DFT results

* V_O in low-density a-InGaZnO4 (5.53 g/cm³), 168-atom supercell, sample 5: HISS + transition-state theory with r²SCAN prefactors (remark: a learned potential made the glass; not checked against measurements; corrected for the glass's own relaxation) activation energy of diffusion for the defect in the +2 charge state, 100–400 °C 1.81 eV, log10 of the diffusion prefactor in cm²/s (charge +2, 100 to 400 °C) -0.5
* O vacancy in amorphous In–Ga–Zn–O with a cation ratio In:Ga:Zn of 2:1:1, 171-atom supercell, sample 6: HSE06 (relaxed in HSE06) + transition-state theory with r²SCAN prefactors (remark: a learned potential made the glass; not checked against measurements) activation energy of diffusion for the defect in the +2 charge state, 100–400 °C 1.10 eV, log10 of the diffusion prefactor in cm²/s (charge +2, 100 to 400 °C) -2.5
* O vacancy in a-In2O3, 180-atom supercell, sample 3: DD-PBE0 + transition-state theory with r²SCAN prefactors (remark: a learned potential made the glass; not checked against measurements) activation energy of diffusion for the defect in the +2 charge state, 100–400 °C 1.12 eV, log10 of the diffusion prefactor in cm²/s (charge +2, 100 to 400 °C) -2.1
* H_i defect in amorphous In-Ga-Zn oxide, cation ratio In:Ga:Zn = 1:3:2, 168-atom supercell, sample 6: HSE06 + transition-state theory with r²SCAN prefactors (remark: a learned potential made the glass; the activation energy is too high, to judge by measurements) activation energy of diffusion for the defect in the +1 charge state, 100–400 °C 1.17 eV, log10 of the diffusion prefactor in cm²/s (charge +1, 100 to 400 °C) -0.4
* interstitial H in amorphous In-Ga-Zn oxide (In:Ga:Zn = 4:2:3), 168-atom sample no. 4: DD-PBE0 + transition-state theory with r²SCAN prefactors (remark: a learned potential made the glass; the activation energy is too high, to judge by measurements) activation energy of diffusion for the defect in the +1 charge state, 100–400 °C 1.66 eV, log10 of the diffusion prefactor in cm²/s (charge +1, 100 to 400 °C) -0.4
* interstitial hydrogen in amorphous indium zinc oxide (In:Zn = 2:1), 168-atom supercell, sample 2: DD-PBE0 + transition-state theory with r²SCAN prefactors (remark: a learned potential made the glass; the activation energy is too high, to judge by measurements) activation energy of diffusion for the defect in the +1 charge state, 100–400 °C 1.37 eV, log10 of the diffusion prefactor in cm²/s (charge +1, 100 to 400 °C) -0.6
* an O vacancy in amorphous Ga-Zn oxide (Ga:Zn = 1:1), 162-atom sample no. 6: HISS + transition-state theory with r²SCAN prefactors (remark: a learned potential made the glass; not checked against measurements) activation energy of diffusion for the defect in the +2 charge state, 100–400 °C 1.61 eV, log10 of the diffusion prefactor in cm²/s (charge +2, 100 to 400 °C) -2.3
* interstitial hydrogen in amorphous gallium zinc oxide (Ga:Zn = 1:5), 150-atom supercell, sample 6: r²SCAN + transition-state theory (remark: a learned potential made the glass; the activation energy is too high, to judge by measurements) activation energy of diffusion for the defect in the +1 charge state, 100–400 °C 1.30 eV, log10 of the diffusion prefactor in cm²/s (charge +1, 100 to 400 °C) -1.7